First-principles data

[r²SCAN with a full core hole] InGaZnO4 in the amorphous phase, O atom (neighbours Ga at 1.93 Å (which has 4 O), Zn at 1.95 Å (5 O), Ga at 1.97 Å (5 O)), defect-free, quenched sample 4, 1 eV broadening, energy scale calibrated to ZnO's measured peak (remark: not checked against measurements; a learned potential made the glass): peak cross-section of the O K-edge absorption (1st of 4 peaks) = 1.06 Mb, peak cross-section of the O K-edge absorption (2nd of 4 peaks) = 0.68 Mb, peak cross-section of the O K-edge absorption (3rd of 4 peaks) = 0.65 Mb, peak cross-section of the O K-edge absorption (4th of 4 peaks) = 0.51 Mb
[r²SCAN with a full core hole] a-InGaZnO (In:Ga:Zn = 1:1:4), O atom (neighbours Zn at 1.95 Å (which has 4 O), In at 2.04 Å (5 O), In at 2.10 Å (6 O)), defect-free, quenched sample 2, 1 eV broadening, energy scale calibrated to ZnO's measured peak (remark: not checked against measurements; a learned potential made the glass): peak cross-section of the O K-edge absorption (1st of 4 peaks) = 0.82 Mb, peak cross-section of the O K-edge absorption (2nd of 4 peaks) = 0.73 Mb, peak cross-section of the O K-edge absorption (3rd of 4 peaks) = 0.58 Mb, peak cross-section of the O K-edge absorption (4th of 4 peaks) = 0.68 Mb